Calculated properties

At the PBEsol level, a 2-atom Zn cluster on Mo(110), with half a layer of O in threefold hollows (2×1) (lowest form found, unreacted with the surface) (remark: the same calculation in r2SCAN+rVV10 missed its lab check) shows a binding energy per atom against isolated adatoms (positive if bound) of 0.18 eV, an energy to detach one atom as an isolated adatom of 0.36 eV, an energy per atom relative to the bulk metal of 0.36 eV and a binding energy per atom against free atoms (positive if bound) of 1.22 eV. At the HSE06+D3(BJ)//r2SCAN+rVV10 level, a 2-atom Bi cluster on hydroxylated monoclinic HfO2(-111), with 2.3 terminal OH and 2.3 bridging OH per nm² (lowest form found, unreacted with the surface) (remark: the same calculation in r2SCAN+rVV10 missed its lab check) shows a binding energy per atom against isolated adatoms (positive if bound) of 1.01 eV, an energy to detach one atom as an isolated adatom of 2.02 eV and a binding energy per atom against free atoms (positive if bound) of 1.91 eV. At the HSE06+D3(BJ)//r2SCAN+rVV10 level, the Sb_4 cluster on α-cristobalite SiO2(101) (2.4 OSiMe3/nm², 2.4 OH/nm²) (lowest form found, unreacted with the surface) (remark: the same calculation in r2SCAN+rVV10 missed its lab check; an atom lies within the surface; may include a change of the surface itself; includes the cost of raising sunken adatoms to the surface) shows a binding energy per atom against isolated adatoms (positive if bound) of 2.07 eV. At the r2SCAN+rVV10 level, Zn_2 cluster on the clean NiAl(110) surface (lowest form found, unreacted with the surface) (remark: this method missed its lab check) shows a binding energy per atom against isolated adatoms (positive if bound) of 0.02 eV, an energy to detach one atom as an isolated adatom of 0.04 eV, an energy per atom relative to the bulk metal of 0.15 eV and a binding energy per atom against free atoms (positive if bound) of 1.54 eV. According to PBEsol, a 4-atom Nb cluster on Cu(100) (lowest form found, unreacted with the surface) (remark: the same calculation in r2SCAN+rVV10 missed its lab check) has a binding energy per atom against isolated adatoms (positive if bound) of 1.97 eV, an energy to detach one atom as an isolated adatom of 3.04 eV, an energy per atom relative to the bulk metal of 1.33 eV and an energy to split into adsorbed clusters of 2 and 2 atoms of 2.43 eV. At the RPBE level, a supported silver cluster of 3 atoms on uncovered CoSi2(111) (Si-Co-Si trilayer-terminated) (lowest form found, unreacted with the surface) (remark: the same calculation in r2SCAN+rVV10 missed its lab check) shows a binding energy per atom against isolated adatoms (positive if bound) of -0.29 eV, an energy to detach one atom as an isolated adatom of -0.37 eV, an energy per atom relative to the bulk metal of -0.07 eV and a binding energy per atom against free atoms (positive if bound) of 2.09 eV. At the HSE06+D3(BJ)//r2SCAN+rVV10 level, a 4-atom palladium nucleus on the surface of monolayer MoSe2 (lowest form found, unreacted with the surface) (remark: the same calculation in r2SCAN+rVV10 missed its lab check) shows a binding energy per atom against isolated adatoms (positive if bound) of 0.15 eV, a binding energy per atom against free atoms (positive if bound) of 2.36 eV and an energy to split into adsorbed clusters of 2 and 2 atoms of 0.49 eV.